hexagonal Ta6NiGa2 (P-62m, No. 189)
functional: r²SCAN
mean net atomic charge of Ta from Bader analysis: 0.65 e
mean net atomic charge of Ni from Bader analysis: -1.59 e
mean net atomic charge of Ga from Bader analysis: -1.15 e

monoclinic Fr2LiCoF6 (C2/m, No. 12)
functional: r2SCAN+U
m*_DOS (electrons): 20 m_0
N_c at 300 K: 2.2e+21 cm⁻³
splitting between the lowest CB and the next like-spin CB: 0.03 eV
ΔE from CBM to opposite-spin CBM: 0.03 eV
hole eff. mass: 11 m_0
DOS effective mass m*_DOS (holes): 4.9 m_0

triclinic LaY3Mo4O14 (P-1, No. 2)
functional: r2SCAN+U
average volume of lanthanum atoms by Bader partitioning: 17.2 Å3
average volume of yttrium atoms by Bader partitioning: 12.4 Å3
average volume of molybdenum atoms by Bader partitioning: 11.0 Å3
average volume of oxygen atoms by Bader partitioning: 12.9 Å3

monoclinic K2ZnCr2O8·2H2O (C2/c, No. 15)
functional: r²SCAN
electron effective mass along [010]: 2.8 m_0
conduction-band effective mass along the [101] axis: 8.9 m_0